According to HISS, a Si dangling bond (backed by three C) with added O near the interface of nitrided SiO2 on the polar faces of 4H-SiC (4H-SiC (0001) Si-face/SiO$_{2}$ after nitridation, interface 1, 0.7 Å into the 4H-SiC) (remark: one site in one model; a metastable level in HSE06; a lower structure may be missing; the passivant also bonds to other atoms; a nearby site is lower; a lower state of another sort isn't counted; the same calculation in HSE06 missed its lab check) has a +1/0 trap level above the valence band edge of 4H-SiC of 0.11 eV.